Computed values

Crystal & Symmetry & Case & Method & Remark & Result \\
\hline
monoclinic HfO$_2$ & #14 & nitrogen-sulfur pair (N$_{\mathrm{O}}$–S$_{\mathrm{O}}$), charge +1, on the O site with 3 Hf at 2.04 to 2.14 Å, atom: Hf with 5 O at 2.06 to 2.22 Å, 1 N at 2.22 Å and 1 S at 2.42 Å, 2.2 Å from the defect & PBEsol ΔSCF on r²SCAN geometries & such values missed their lab check, which had only other elements; the frozen core may make Hf's shifts 10 to 20% too large & core-level Hf 4f binding-energy shift (relative to the perfect crystal) -0.15 eV \\
AlAs(110) surface without adsorbates & - & neutral Zn atom on Al's site, 1.36 nm² cell & rev-vdW-DF2//r²SCAN+rVV10 & r2SCAN+rVV10 missed its lab check; may include the trapping of the dopant's carrier & segregation energy from the sixth atomic layer to the top atomic layer (negative if favourable) -0.42 eV; segregation energy from the sixth atomic layer to the second atomic layer (negative if favourable) 0.06 eV; segregation energy from the sixth atomic layer to the third atomic layer (negative if favourable) -0.02 eV; segregation energy from the sixth atomic layer to the fourth atomic layer (negative if favourable) 0.00 eV \\
Nb$_2$CS$_2$ & #166 & r2SCAN structure & r²SCAN + SOC & without dispersion, so weakly bound layers or chains may lie too far apart & ballistic conductance per area (across the (0001) plane) 0.122 ×10¹⁵ S/m²; ballistic conductance per area (across the (10-10) plane) 0.480 ×10¹⁵ S/m²; ballistic conductance per area (across the (11-20) plane) 0.485 ×10¹⁵ S/m²; ballistic conductance per area (across the (10-11) plane) 0.479 ×10¹⁵ S/m² \\
amorphous Al2O3 with 7.2 OH per nm² & - & reaction OH* + Hacac → acac* + H2O (Hacac = acetylacetone (enol)), 1.11 nm² cell, gas at 10 Pa & transition-state theory on ωB97M-V//r²SCAN+rVV10 & r2SCAN+rVV10 missed its lab check on sticking probabilities; one patch of a glass that a learned potential made; other bonds change too; the slab has a lower form & log10 of the net rate per site in s⁻¹, ignoring competing reactions (150 °C) 3.9; log10 of the net rate per site in s⁻¹, ignoring competing reactions (250 °C) 4.3; log10 of the net rate per site in s⁻¹, ignoring competing reactions (350 °C) 4.1; log10 of the net rate per site in s⁻¹, ignoring competing reactions (450 °C) 3.7 \\
CoSi$_2$ & - & A-type step on the (111) surface, fluorite structure, unreconstructed, terrace ending in a whole Si-Co-Si layer, one layer high, from the vicinal (113) surface with terraces 5.4 Å wide, third lowest-energy edge termination in PBEsol at midway chemical potentials, whose least coordinated atom is Co with 4 neighbours, with 1 fewer Si atom per period than the crystal and its terraces would have & r²SCAN+rVV10 on rescaled PBEsol geometries & such dipoles came out smaller than the few measured ones & step dipole moment per period (positive if it lowers the work function) 0.689 D \\
Si$_2$H$_6$ on the Si-terminated (021) facet of TiSi$_2$ in the C49 structure (axis convention a < c < b) & - & - & detailed balance with unit sticking on optB88-vdW//rev-vdW-DF2 & the same calculation in rev-vdW-DF2 missed its lab check on binding energies & log10 of the desorption rate constant in s⁻¹ (200 °C) 12.2; log10 of the desorption rate constant in s⁻¹ (300 °C) 12.8; log10 of the desorption rate constant in s⁻¹ (400 °C) 13.2 \\
a 6-atom Rh cluster on monolayer MoTe2 & - & lowest form found, unreacted with the surface & HSE06+D3(BJ)//r²SCAN+rVV10 & the same calculation in r2SCAN+rVV10 missed its lab check; rests on an intact structure that is metastable against reacting with the surface & binding energy per atom against isolated adatoms (positive if bound) 0.56 eV; binding energy per atom against free atoms (positive if bound) 3.44 eV; energy to split into adsorbed clusters of 4 and 2 atoms -0.05 eV \\
wurtzite Al$_{0.67}$Sc$_{0.33}$N with 16.7% B on the cation sublattice & - & (0001) film at +1% biaxial strain, one quasi-random Al24Sc16B8N48 cell & LDA & the same calculation in r2SCAN+rVV10 missed its lab check & electromechanical coupling kt² 25.5 % \\
gas-phase reaction TeHCl → TeH + Cl & - & - & a collision-limit estimate on PBE0-D3(BJ) & not checked against measurements; spin-orbit coupling is treated only roughly & log10 of an upper bound on the high-pressure rate constant in s⁻¹ (200 °C) -12.1; log10 of an upper bound on the high-pressure rate constant in s⁻¹ (300 °C) -7.3; log10 of an upper bound on the high-pressure rate constant in s⁻¹ (400 °C) -4.0 \\
entrance complex for the MoOF$_3$ + CH$_3$F abstraction channel of the gas-phase MoOF$_4$ + CH$_3$ reaction & - & doublet & PBE0-D3(BJ)//ωB97X-D3(BJ) & not checked against measurements & enthalpy at 298 K relative to the separated reactants -20.9 kJ/mol \\
Cu_4 cluster on the clean wurtzite ZnO(10-10) surface & - & lowest form found, unreacted with the surface & PBEsol & the same calculation in r2SCAN+rVV10 missed its lab check; the flat form isn't level & binding energy per atom against isolated adatoms (positive if bound) 0.91 eV; energy to detach one atom as an isolated adatom 1.21 eV; energy per atom relative to the bulk metal 1.24 eV; binding energy per atom against free atoms (positive if bound) 2.83 eV; energy to split into adsorbed clusters of 2 and 2 atoms 0.99 eV \\
the reaction Al(CH3CH(CH2)CH3)(EtCp)* → Al(CH3CH(CH2)CH3)* + (EtCp)* on Al/Co-terminated CoAl(110) & - & - & optB88-vdW//rev-vdW-DF2 & this method puts whole depositions too far uphill; the program warned about an electronic state & reaction energy (each species adsorbed separately) 0.00 eV \\
gaseous CH3NC(CH3)NCO & - & 10 Pa in 100 Pa of N2 & unimolecular rate theory on ωB97M-V//PBE0-D3(BJ) & this method missed its lab check on main-group rates; faster routes may be missing & log10 of the total one-step unimolecular decomposition rate in s⁻¹ (100 °C) -11.6; log10 of the total one-step unimolecular decomposition rate in s⁻¹ (200 °C) -6.2; log10 of the total one-step unimolecular decomposition rate in s⁻¹ (300 °C) -2.6; log10 of the total one-step unimolecular decomposition rate in s⁻¹ (400 °C) -0.1; temperature at which the total one-step unimolecular decomposition rate reaches 0.01 s⁻¹ 320 °C \\
disordered RuO$_2$ layer on Ru(0001), with 3.8 OH per nm² (a model of ruthenium's native oxide) & - & MoCl5 adsorbed on a full inhibitor layer of bis(dimethylamino)dimethylsilane (bound by SiMe2(NMe2)2 + H* → SiC4H12N* + C2H7N; 1.9 per nm²), 1.57 nm² cell & rev-vdW-DF2//r²SCAN+rVV10 & not checked against measurements; its electronic state is in doubt; one patch of a glass that a learned potential made; the adsorbed precursor is ionized, so this holds only at about one per cell & molecular adsorption energy (negative if bound) -0.80 eV \\
interstitial Mo in amorphous Ta$_2$O$_5$ & - & charge +3, Fermi level at mid-gap, mean over cells' lowest sites & DD-PBE0 on r²SCAN geometries & not checked against measurements; a learned potential made the glass & solution energy (against a free Mo atom) -6.80 eV \\
isolated Na⁰–Sr⁰ atom pair & - & lowest electronic state found, spin-unrestricted & scalar-relativistic r²SCAN & - & expectation value of S² (3 Å apart) 0.78; expectation value of S² (3.25 Å apart) 0.78; expectation value of S² (3.5 Å apart) 0.79 \\
an isolated pair of neutral He and Pb atoms & - & lowest electronic state found, relative to the separate atoms & scalar-relativistic PBE0 & not checked against measurements & interaction energy (0.35 Å apart) 764.1 eV; interaction energy (0.4 Å apart) 542.0 eV; interaction energy (0.45 Å apart) 393.0 eV; interaction energy (0.5 Å apart) 291.1 eV \\
Nb adatom on free-standing 1H-WS$_2$ monolayer with a W monovacancy & - & - & HSE06+rVV10 on r²SCAN+rVV10 geometries & the same calculation in r2SCAN+rVV10 missed its lab check & binding energy (at its deepest site, against the free atom, positive if bound) 15.00 eV; energy relative to an adatom on the pristine sheet (at its deepest site) -12.90 eV \\
Si$_3$N$_4$ & #176 & β-Si3N4-type structure, in biaxial tension in (11-20), equal strains in the plane, free along its normal & r2SCAN & past the first instability in r2SCAN & stiffness of the softest long-wavelength acoustic wave (at 18% biaxial strain) -193.0 GPa \\
O-deficient, Gd-doped monoclinic ZrO$_2$ (P21/c), 6.25% of cation sites holding Gd and 1.56% of O sites empty for charge neutrality & - & clamped to the polar phase's (001) plane at -2% biaxial strain, in its own lowest orientation, one quasi-random Zr30Gd2O63 cell & r²SCAN+rVV10 & - & density 6.093 g/cm³; effective polar phonon frequency 362 cm-1 \\
bare Ru(0001) & - & band of the antisymmetric C-H stretch of CH3 bonded to Ru and Si (2 modes per cell) at the reacting site before the step Cl* + SiMe3* → SiMe3Cl (earlier: SiMe3Cl dissociates at its bond to Cl), 1.0 nm² cell & r²SCAN+rVV10 & not checked against measurements & infrared intensity (per cell, field normal to the surface) 0.3 km/mol \\
amorphous multicomponent oxide with In, Ga and Zn cations in a mole ratio of 4:1:1 & - & O atom (bonded to 2 In and 1 Ga; to 3 In and 1 Ga without the defect; 3.72 Å from the defect) at interstitial H (charge -1; as a hydroxyl; nearest metals Ga at 2.4 Å, In at 2.6 Å, In at 2.7 Å, In at 2.8 Å and In at 3.2 Å) & HSE06 on r²SCAN geometries & such values missed their lab check; a learned potential made the glass; metals trap two of the electrons, and in HSE06 such forms are almost never as stable as charge +1; includes a lasting rearrangement of the glass & quadrupole coupling C_Q of ¹⁷O 5.07 MHz \\
an extra Cd atom in hydrogenated amorphous silicon nitride (SiN:H) with 20% H & - & mean over cells' lowest sites & HSE06 on r²SCAN geometries & not checked against measurements; the glass is a bond-switching model & transition level above valence band (+2/0) 2.11 eV \\
Gd-doped polar orthorhombic HfO$_2$ (Pca2₁) with Gd on 6.25% of cation sites and charge-compensating vacancies on 1.56% of O sites & - & stress-free, one quasi-random Hf30Gd2O63 cell, uniform polarization reversal with the polar and spacer layers swapping roles & LDA & not checked against measurements & energy of the reversed state relative to the start, with the dopants left in place 19.8 meV per formula unit; spontaneous polarization (half the charge switched along c) 51.2 μC/cm² \\